Calculated properties

hydroxylated monoclinic ZrO2(-111), with 4.5 bridging OH per nm², carrying the product of O-H* + RuO4 → O-RuO3(OH)*, reaction RuO3(OH)* + H2 → RuHO3* + H2O, 1.33 nm² cell, gas at 10 Pa | transition-state theory on optB88-vdW//r2SCAN+rVV10 (remark: not checked against measurements; with estimated vibrations) | log10 of the rate constant from the adsorbed state in s⁻¹ at 250 °C 1.0
rhombohedral indium gallium zinc oxide [R3m], Na at the Ga position (Na_Ga), ordered model, charge -2, no free-carrier scattering, 1e20 defects/cm³, averaged over directions | r2SCAN + T-matrix and Boltzmann transport (remark: this method missed its lab check on dopants that give free carriers; the defect's scattering is probably a little low; the real, disordered material conducts heat much less well; probably a little high, from the phonon mesh) | reduction in lattice thermal conductivity at room temperature 14 % | Δ(1/κ) at room temperature 6.7 m K/kW